DFT results

r2SCAN+rVV10 predicts that orthorhombic Bi<sub>3</sub>AlBa<sub>3</sub> in Cmce, no. 64 has an average volume per atom of 40.3 Å³/atom.
r2SCAN+rVV10 predicts that GdScH2Cl4 in P-6m2 has an average volume per atom of 18.4 Å³/atom.
r2SCAN+rVV10 predicts that Ag2GeTe3 in Cmc21 has an average volume per atom of 30.8 Å³/atom.
DFT-r2SCAN predicts that hexagonal Ga<sub>3</sub>PdMg<sub>3</sub>Si<sub>2</sub> in P-62m, no. 189 has an average volume per atom of 17.1 Å³/atom.
DFT-r2SCAN predicts that YMg14Mn in P-6m2 has an average volume per atom of 23.0 Å³/atom.
r2SCAN+rVV10 gives monoclinic Cu<sub>2</sub>Na<sub>2</sub>Te<sub>3</sub> in C2/m, no. 12 an average volume per atom of 24.9 Å³/atom.
r2SCAN+rVV10 gives hexagonal ordered NpBr<sub>1.5</sub>Cl<sub>1.5</sub> in P-6, no. 174 an average volume per atom of 27.3 Å³/atom.
r2SCAN+rVV10 predicts that triclinic C<sub>13</sub>H<sub>11</sub>BrN<sub>2</sub>O in P-1, no. 2 has an average volume per atom of 9.9 Å³/atom.